Benchmark for ferroelectric LiNbO3

Longitudinal speed of sound: calculated: CHGNet 0.3.0 (machine-learned potential) 5.833 km/s; SevenNet-0+D3(BJ) (machine-learned potential) 6.125 km/s; DFT (PBE) 6.291 km/s; vdW-DF-cx 6.534 km/s; DFT (PBEsol) 6.636 km/s; MACE-MPA-0+D3(BJ) (machine-learned potential) 6.157 km/s; PET-OMAD-S (machine-learned potential) 6.566 km/s; PW91 5.927 km/s; AM05 6.415 km/s; DFT-LDA 6.915 km/s; vdW-DF 6.14 km/s; WC 6.638 km/s; DFT (r2SCAN) 6.664 km/s; PET-OMat-S (machine-learned potential) 6.342 km/s | experiment: 7.4 km/s; 6570 m/s, or 6.57 km/s; 6.672 km/s (trigonal, single crystal, 298 K, Hill average of single-crystal constants, adiabatic, ultrasonic pulse)
Transverse speed of sound: calculated: PW91 3.056 km/s; PET-MAD-S 1.6 (machine-learned potential) 3.667 km/s; CHGNet 0.3.0 (machine-learned potential) 3.131 km/s; AM05 3.704 km/s; SevenNet-0+D3(BJ) (machine-learned potential) 3.325 km/s; vdW-DF 3.333 km/s; PET-OMat-S (machine-learned potential) 3.515 km/s; DFT (r2SCAN) 3.8 km/s; DFT (PBEsol) 3.789 km/s; vdW-DF-cx 3.624 km/s; DFT (PBE) 3.522 km/s; WC 3.792 km/s; MACE-MPA-0 (machine-learned potential) 3.131 km/s; DFT-LDA 3.996 km/s | experiment: 3600 m/s, or 3.6 km/s (single crystal, quasi-shear wave, about 5 deg from Z axis in Y-Z plane); 3.777 km/s (trigonal, single crystal, 293 K, Hill average of single-crystal constants, adiabatic, resonance); 3.57 km/s